Compound & Symmetry & System & Method & Remark & Formation enthalpy [eV/atom] & experimental value \\
\hline
Au1 Cu1 O2 & R-3m & - & PBEsol & doubtful & 0.02 & - \\
SnGe & P63mc & - & PBE & - & 0.04 & - \\
C4 Nb2 Ta1 W1 & R3m & - & PBE & - & -0.42 & - \\
NiAs-type MnSb & - & spin-polarized, FM & RPBE & - & -0.09 & MnSb (hexagonal, P63/mmc): formation enthalpy = -27.2 kJ/mol (298 K) \\
As5 O12 P3 & P1 & - & PBEsol+D3 & doubtful: it includes the strain energy of another functional's geometry & -1.35 & - \\
K1 O1 Se1 V1 & Pmm2 & - & PBEsol & - & -1.27 & - \\
Al1 Ba2 Se6 V1 & P4/mmm & - & PBE & - & -1.07 & - \\
Hf1 S4 V1 & P-3m1 & - & PBE & doubtful: it includes the strain energy of another functional's geometry & -1.24 & - \\